Computed values

Crystal; Case; Method; Remark; net number of Rh atoms deposited per unit area per cycle at 300 °C [atoms/nm²]
thermal ALD of Rh on Rh(100) from Rh(acac)(CO)2, then HCOOH; doses: 10 Pa for 2 s then 100 Pa for 10 s, with 5 s purges, acac: acetylacetonate; a mean-field microkinetic model on optB88-vdW//rev-vdW-DF2 (worse than guessing on published processes); "this model missed its lab check; the model has no sink for the precursor's carbon, so any that stays limits growth; saturation is unsure, as dense layers rebuild the surface; self-limited growth, with solid C favoured"; 0.23